## CuZn2BO4 (I-42m)
HSE results
theoretical band gap E$_g$: 1.8 eV

## tetragonal AlZn$_2$Zr$_2$ (I4/mmm, tetragonal)
r²SCAN results
theoretical band gap E$_g$: 0.0 eV

## tetragonal Si$_2$BP (P$\bar{4}$m2, tetragonal)
HSE results
theoretical band gap E$_g$: 0.0 eV

## trigonal Mg$_2$K$_2$Si$_2$O$_7$ (P$\bar{3}$1m, trigonal)
HSE results
theoretical band gap E$_g$: 7.1 eV